Computed values

[HSE06-D3(BJ)//r2SCAN+rVV10 with a ωB97M-V cluster correction] α-cristobalite SiO2(101) surface with 4.9 single silanol groups/nm², reaction O-H* + Al(iBu)3 → O-Al(iBu)2* + isobutane (first ligand exchange), cell area 1.63 nm² (remark: not checked against measurements): adsorption energy before reaction (negative if bound) = -1.50 eV, reaction energy (from the separated reactants to the separated products) = -2.68 eV, reaction energy (from the separated reactants to the adsorbed products, before desorption) = -3.02 eV, desorption energy of the gaseous product = 0.35 eV
[r2SCAN+rVV10] clean (111) surface of germanium in its 2×2 adatom reconstruction, reaction Ge2H6(g) → Ge2H5* + H* (dissociative adsorption; Ge2H5 goes to the Ge adatom and H to the Ge rest atom) at an adatom and the nearest rest atom (bare Ge and bare Ge), 1.66 nm² supercell (remark: not checked against measurements): adsorption energy before reaction (negative if bound) = -0.36 eV, reaction energy (from the separated reactants to the product) = -1.18 eV